Computed values

A neutral O interstitial in zinc-blende InP [F-43m] (32-atom cell, In-rich) was studied in DFT-PBE (remark: doubtful: it includes the strain energy of another functional's geometry), where its formation energy E_f equals -0.80 eV. The (11-20) surface of AlBN₂ [P3m1] (4.3 Å film) was studied in DFT-PBE, where its surface energy per unit area equals 1.31 J/m².